First-principles data

crystal & system & functional & remark & result \\
\hline
bare bixbyite In2O3(111) & surface In atom (bonded to 5 O, and to Cl of the adsorbate; 0.8 Å below the adsorbate-free surface's top heavy atom; one of 2 alike) beside reacted SiCl4 (split into Cl3Si (on O) and Cl (on In)), coverage 0.56 per nm² & HSE06 ΔSCF on r2SCAN+rVV10 geometries & its lab check passed, but had no case like this; its calibration, in a metal, may not carry over; other products may be lower & core-level In 3d5/2 binding energy (from the vacuum level of the adsorbate-free surface, calibrated to one measured line) 449.34 eV \\
Mo(110), with half a layer of O in threefold hollows (2×1) & In atom (in C2H6In; bonded to 2 C, and to 2 O of the surface) of the adsorbed product of the step InMe3 → InMe2* + Me*, coverage 0.89 per nm² & r2SCAN ΔSCF on r2SCAN+rVV10 geometries & its lab check passed, but had no case like this; its calibration, in a metal, may not carry over; the product may have lower forms & core-level In 3d5/2 binding energy (from the Fermi level, calibrated to one measured line) 445.18 eV \\